Simulation summary

- amorphous solid Al2Lu, melt-and-quench method: PBEsol (remark: a learned potential made the glass) typical distance from Lu to the nearest Lu 3.35 Å, typical distance from Lu to the nearest Al 2.89 Å, typical distance from Al to the nearest Al 2.64 Å